Computed values

With harmonic transition-state theory on optB88-vdW//rev-vdW-DF2, we obtain for the dissociation of adsorbed CH3C(CH)CHC(C)CH2 into adsorbed CH3C(C)CHC(C)CH2 and H on Ru(10-15) (remark: the same calculation in rev-vdW-DF2 missed its lab check on barriers) a log10 of the forward rate constant in s⁻¹ at 200 °C of 7.5, a log10 of the forward rate constant in s⁻¹ at 300 °C of 8.5, a log10 of the forward rate constant in s⁻¹ at 400 °C of 9.2 and a log₁₀(k_−1/s⁻¹), reverse step, per site with θ = 1 for each reacting adsorbate, T = 300 °C of -0.3. Calculations on the reaction SiHI* → SiI* + H* on Mo(321) with harmonic transition-state theory on optB88-vdW//rev-vdW-DF2 (remark: the same calculation in rev-vdW-DF2 missed its lab check on barriers) yield a log10 of the forward rate constant in s⁻¹ at 200 °C of 13.0, a log10 of the forward rate constant in s⁻¹ at 300 °C of 13.0, a log10 of the forward rate constant in s⁻¹ at 400 °C of 13.0 and a log₁₀(k_−1/s⁻¹), reverse step, per site with θ = 1 for each reacting adsorbate, T = 300 °C of 9.0.